compound, space group, functional, linear dichroism of the O K edge [Mb], depth of the O K edge's first peak under the conduction band by the Bethe-Salpeter equation [eV]
(OF₂)(PF₅), P2₁, BSE on r2SCAN, 21.97, 9.0
BaMg(O2)2, P4/mmm, BSE on r2SCAN, 15.47, 3.2
(O₂)NbF₆, Immm, BSE on r2SCAN, 16.84, 3.6
Si₂P₂O, P3̄m1, BSE on r2SCAN, 1.83, -1.3
K₂AlOHF₅, P2, BSE on r2SCAN, 18.22, 8.1
Bi₂OF₄, R3̄m, BSE on r2SCAN, 4.72, 0.5
Rb₂AlOHF₅, P2, BSE on r2SCAN, 18.06, 8.0
MgAlNOF₆, Ima2, BSE on r2SCAN, 13.72, 7.6
(NO)(B₂F₇), P1, BSE on r2SCAN, 15.63, 8.4
Cu₃Mg₂SbO₆, R3̄c, BSE on r2SCAN, 1.60, -0.3
Ga3OCl5, P21/c, BSE on r2SCAN, 3.63, 1.1
RuO4, P-43n, BSE on r2SCAN, 0.00, 4.1
(OF₂)(CF₄), Imm2, BSE on r2SCAN, 24.55, 10.2
V₃(O₂)F₁₃, P1̄, BSE on r2SCAN, 10.78, 3.8
ordered Cs₁.₅K₀.₅NaYOF₅, Immm, BSE on r2SCAN, 17.44, 5.6
CaP3NOF18, P3, BSE on r2SCAN, 14.95, 8.3